{"compound": "SrAg4In", "space_group": "F-43m", "method": "GGA-PBEsol", "remark": "without LO-TO splitting", "highest Γ-point phonon frequency [1/cm]": 215}
{"compound": "ilmenite-type ZnTiO3", "method": "r²SCAN", "remark": "without LO-TO splitting", "highest Γ-point phonon frequency [1/cm]": 705}
{"compound": "CaYPt2", "space_group": "P4/mmm", "system": "+1.5% uniaxial strain along [001], other dimensions held", "method": "GGA-PBEsol", "remark": "without LO-TO splitting", "highest Γ-point phonon frequency [1/cm]": 228}
{"compound": "KNaPH", "space_group": "P3m1", "method": "WC", "remark": "without LO-TO splitting", "highest Γ-point phonon frequency [1/cm]": 2083}